First-principles data

clean C54-TiSi2(001), surface Ti atom (bonded to 8 Si, and to N of the adsorbate; 0.1 Å below the adsorbate-free surface's top heavy atom) beside adsorbed atomic N, coverage 0.64 × 10¹⁴ cm⁻² by PBEsol ΔSCF on r2SCAN+rVV10 geometries (remark: its lab check passed, but had no case like this; the thin slab distorts; the surface is metastable, as it has a lower form) => E_B(Ti 2p3/2) − E_B(substrate Ti 2p3/2) 0.50 eV
(111)-oriented TiN with O on every N site of the next growth layer and H attached to one of every three such O atoms, surface Ti atom (bonded to 3 O, and to 2 O of the adsorbate; 0.9 Å above the adsorbate-free surface's top heavy atom) beside reacted H2O2 (split into 2 × OH (on Ti)), coverage 1.08 × 10¹⁴ cm⁻² by PBEsol ΔSCF on r2SCAN+rVV10 geometries (remark: its lab check passed, but had no case like this; an idealized termination; other products may be lower) => E_B(Ti 2p3/2) − E_B(substrate Ti 2p3/2) 1.30 eV
clean anatase TiO2(101) surface, surface Ti atom (bonded to 4 O, and to F of the adsorbate; 0.8 Å below the adsorbate-free surface's top heavy atom) beside reacted MoF6 (split into F5Mo (on O and Ti) and F (on Ti)), coverage 0.86 × 10¹⁴ cm⁻² by PBEsol ΔSCF on r2SCAN+rVV10 geometries (remark: its lab check passed, but had no case like this; other products may be lower; less sure, as electrons probably drifted into a level that the hole pulls down; less sure for a transition metal in a compound) => E_B(Ti 2p3/2) − E_B(substrate Ti 2p3/2) 0.14 eV